Computed values

Q: What does r2SCAN give for Sc on Al's site at the antiphase boundary on (110) in RuAl [Pm-3m] (with a shift of 1/2[1-11], after sliding sideways from the ideal structure)?
A: The Q_Bader(Sc), site nearest the fault plane is 1.47 e, the dNN(Sc), site closest to fault plane is 2.608 Å, the net atomic charge of Sc from Bader analysis, far from the fault is 1.51 e, the Sc nearest-neighbour distance far from the fault plane is 2.653 Å and the relaxation volume Ω_rel in the bulk-like region distant from the fault is 6.2 Å³.

Q: What does r²SCAN+rVV10 give for one Sc atom on free-standing monolayer 1H-WS2 with one W vacancy (where it lands)?
A: The Bader charge of Sc is 1.69 e, the atomic moment of scandium by Hirshfeld analysis is 0.08 μ_B, the total magnetization is 1 μ_B, the shortest scandium–sulfur distance is 2.51 Å and the shortest scandium–tungsten distance is 3.24 Å.

Task: estimate the r2SCAN result for substitutional Sc on the W site at the maximum of the generalized stacking fault energy (GSFE) curve for 1/2[1-11] slip on the (110) plane in W [Im-3m].
Answer: Q_Bader(Sc), site nearest the fault plane 1.40 e, dNN(Sc), site closest to fault plane 2.798 Å, net atomic charge of Sc from Bader analysis, far from the fault 1.40 e, Sc nearest-neighbour distance far from the fault plane 2.787 Å and relaxation volume Ω_rel in the bulk-like region distant from the fault 2.4 Å³

Q: What does r2SCAN give for substitutional Sc on the Ti site at the maximum of the generalized stacking fault energy (GSFE) curve for 1/2[1-10] slip on the (110) plane in TiN [Fm-3m]?
A: The Q_Bader(Sc), site nearest the fault plane is 1.73 e, the dNN(Sc), site closest to fault plane is 2.047 Å, the net atomic charge of Sc from Bader analysis, far from the fault is 1.78 e, the Sc nearest-neighbour distance far from the fault plane is 2.149 Å and the relaxation volume Ω_rel in the bulk-like region distant from the fault is 3.2 Å³.

Q: What does r2SCAN give for substitutional Sc on the Cu site at the maximum of the generalized stacking fault energy (GSFE) curve for 1/6[11-2] slip on the (111) plane in Cu [Fm-3m]?
A: The Q_Bader(Sc), site nearest the fault plane is 1.52 e, the dNN(Sc), site closest to fault plane is 2.571 Å, the net atomic charge of Sc from Bader analysis, far from the fault is 1.51 e, the Sc nearest-neighbour distance far from the fault plane is 2.602 Å and the relaxation volume Ω_rel in the bulk-like region distant from the fault is 9.4 Å³.

Q: What does r²SCAN (VASP) give for Sc substituting for Ga at the (110) antiphase boundary in GaP [F-43m] (after shear displacement parallel to the boundary plane, starting from the ideal structure, defect charge q = 0)?
A: The Q_Bader(Sc), site nearest the fault plane is 1.6 e, the minimum Sc–P separation for the site nearest the fault plane is 2.495 Å, the off-center displacement of Sc at the site closest to the fault plane is 0.25 Å, the net atomic charge of Sc from Bader analysis, far from the fault is 1.7 e, the d_min(Sc–P) far from the fault is 2.513 Å and the off-center displacement of Sc far from the fault is 0.00 Å.

Q: What does r2SCAN give for Sc replacing Al at an intrinsic superlattice stacking fault with (111) fault plane in Al3Sc [Pm-3m] (rigid-body shift (1/3)[-1-12])?
A: The Q_Bader(Sc), site nearest the fault plane is 1.20 e, the dNN(Sc), site closest to fault plane is 2.861 Å, the net atomic charge of Sc from Bader analysis, far from the fault is 1.21 e, the Sc nearest-neighbour distance far from the fault plane is 2.905 Å and the relaxation volume Ω_rel in the bulk-like region distant from the fault is 11.5 Å³.

Q: What does r2SCAN give for Sc_i in amorphous Si3N4 (q = +1 e, averaged over the simulation cells) (remark: a learned potential made the glass; the guest binds to a flaw of the glass in some cells)?
A: The q_Bader(Sc) at the starting point of migration is 1.90 e, the total magnetic moment in the initial state of migration is 0 μ_B, the shortest interatomic distance to Sc in the initial state of migration is 2.05 Å and the deformation energy of the glass, initial site of the hop is 4.36 eV.

Task: estimate the r²SCAN (VASP) result for Sc_Ga at the ESF on the (111) plane in GaAs [F-43m] (q = 0).
Answer: Q_Bader(Sc), site nearest the fault plane 1.6 e, minimum Sc–As separation for the site nearest the fault plane 2.595 Å, off-center displacement of Sc at the site closest to the fault plane 0.07 Å, net atomic charge of Sc from Bader analysis, far from the fault 1.6 e, d_min(Sc–As) far from the fault 2.593 Å and off-center displacement of Sc far from the fault 0.00 Å

Task: estimate the r2SCAN result for Sc on Au's site at the top of the slip by 1/6[11-2] on (111) in Au [Fm-3m].
Answer: Q_Bader(Sc), site nearest the fault plane 1.75 e, dNN(Sc), site closest to fault plane 2.845 Å, net atomic charge of Sc from Bader analysis, far from the fault 1.74 e, Sc nearest-neighbour distance far from the fault plane 2.896 Å and relaxation volume Ω_rel in the bulk-like region distant from the fault 1.7 Å³